According to RPA, C11b WSi2 (r²SCAN-relaxed geometry) has a cohesive energy of 6.07 eV per atom. At the RPA level, D024 ZrPd3 (space group P6_3/mmc, hexagonal) (r²SCAN-relaxed geometry) shows a cohesive energy of 5.05 eV per atom. According to r2SCAN+rVV10, rock-salt EuTe has a cohesive energy of 4.42 eV per atom. At the r2SCAN+rVV10 level, alpha-Sn (space group Fd-3m, cubic) shows a cohesive energy of 3.47 eV per atom. In experiments on Sn (Fd-3m), the cohesive energy is 3.12 eV per atom (α). At the r2SCAN+rVV10 level, matlockite-type BiOI shows a cohesive energy of 3.38 eV per atom. At the r2SCAN+rVV10 level, Ga2Sn2S5 (space group Pna21) shows a cohesive energy of 3.85 eV per atom. According to RPA, cotunnite-type BaH2 (r²SCAN-relaxed geometry) has a cohesive energy of 2.77 eV per atom. At the r2SCAN+rVV10 level, FeO (space group Fm-3m, cubic) shows a cohesive energy of 5.19 eV per atom. When it is measured, the cohesive energy is 932 kJ/mol (heats of formation). At the r2SCAN+rVV10 level, CaGeO3 perovskite (space group Pnma, orthorhombic) shows a cohesive energy of 5.52 eV per atom. At the r²SCAN level, alpha-Cs3Sb2Cl9 (space group P321, trigonal) shows a cohesive energy of 2.99 eV per atom. According to r2SCAN+rVV10, rhombohedral BiI3 has a cohesive energy of 2.24 eV per atom. In the lab, it shows a cohesive energy of 1.62 eV per atom (heats of formation). At the r²SCAN level, wulfenite (PbMoO4) (space group I41/a) shows a cohesive energy of 5.26 eV per atom.